* AuCuZn2 (Pmmn), -2.4% (001) biaxial strain, out-of-plane dimension fixed: HSE06 calculated bandgap 0.00 eV
* GeSb6S10 (R-3m), -3% biaxial strain in the (0001) plane: rev-vdW-DF2 calculated direct band gap 0.415 eV